DFT results

[DFT-r2SCAN] HfPdAl (space group Amm2), (001) surface: surface formation energy = 2.06 J/m²
[DFT-r2SCAN] Mn1 Ni4 (space group #87), (110) surface plane: surface formation energy = 2.38 J/m²
[DFT-r2SCAN] C8 K1 O8 Y1 (space group #124), (201) surface plane (remark: perhaps lowered by a distortion): surface formation energy = 0.70 J/m²
[DFT-r2SCAN] Li3 Mo1 O4 (space group #59), (011) surface plane: surface formation energy = 0.47 J/m²